Computed values

| formula | space group | case | functional | result | lab value |
|---|---|---|---|---|---|
| rutile magnesium difluoride | - | - | DFT-r2SCAN | lowest optical-branch frequency at the BZ center (negative for an imaginary mode) 84.37 cm⁻¹; average ε$_∞$ 1.952 | electronic permittivity = 1.9 (rutile) |
| In$_2$TeSe | - | freestanding sheet | PET-OMat-S (machine-learned potential) | lowest optical-branch frequency at the BZ center (negative for an imaginary mode) 33.43 cm⁻¹ | - |
| monoclinic Hf$_2$ZrNbN$_4$ | #10 | - | SevenNet-0 (machine-learned potential) | lowest optical-branch frequency at the BZ center (negative for an imaginary mode) -42.86 cm⁻¹ | - |
| tetragonal niobium monophosphide | #109 | -3% uniaxial strain along [110], other dimensions held | DFT-PBEsol | lowest optical-branch frequency at the BZ center (negative for an imaginary mode) 191.1 cm⁻¹ | - |
| Sm-type metallic lithium | - | +2% uniaxial strain along [0001] | MEAM (force field) | lowest optical-branch frequency at the BZ center (negative for an imaginary mode) 98.54 cm⁻¹ | - |
| orthorhombic Zn$_3$O$_2$Te | #44 | - | MACE-MPA-0 (machine-learned potential) | lowest optical-branch frequency at the BZ center (negative for an imaginary mode) 74.49 cm⁻¹ | - |
| tetragonal Ti$_2$Fe$_4$SnC | #123 | at 2.5 GPa | DFT (LDA) | lowest optical-branch frequency at the BZ center (negative for an imaginary mode) -284.0 cm⁻¹ | - |
| LaTeCl | P4/nmm | -3.6% uniaxial strain along [110], other dimensions held | DFT-PBEsol | lowest optical-branch frequency at the BZ center (negative for an imaginary mode) 62.11 cm⁻¹ | - |
| GaCo6InN2 | P4/mmm | - | PET-OMat-S (machine-learned potential) | lowest optical-branch frequency at the BZ center (negative for an imaginary mode) 70.35 cm⁻¹ | - |
| PbSn | R-3m | - | DFT (LDA) | lowest optical-branch frequency at the BZ center (negative for an imaginary mode) 34.72 cm⁻¹ | - |
| CdZnSeTe | P3m1 | +2.4% uniaxial strain along [11-20], other dimensions held | Stillinger-Weber (force field) | lowest optical-branch frequency at the BZ center (negative for an imaginary mode) 68.20 cm⁻¹ | - |
| Sn2SSe | R-3m | -1.5% biaxial strain in the (11-20) plane | PET-OMat-S (machine-learned potential) | lowest optical-branch frequency at the BZ center (negative for an imaginary mode) -45.33 cm⁻¹ | - |
| RuIrCuAl | P4mm | - | DFT-PBEsol | lowest optical-branch frequency at the BZ center (negative for an imaginary mode) 155.4 cm⁻¹ | - |
| trigonal Hg$_2$Zn$_2$S$_3$Se | #156 | - | DFT-PBEsol | lowest optical-branch frequency at the BZ center (negative for an imaginary mode) 21.63 cm⁻¹ | - |
| Lu2Si3N4O3 | P-421m | - | MACE-MPA-0 (machine-learned potential) | lowest optical-branch frequency at the BZ center (negative for an imaginary mode) 41.14 cm⁻¹ | - |
| hexagonal LiCu$_3$In$_2$ | #194 | - | MACE-MPA-0 (machine-learned potential) | lowest optical-branch frequency at the BZ center (negative for an imaginary mode) 31.75 cm⁻¹ | - |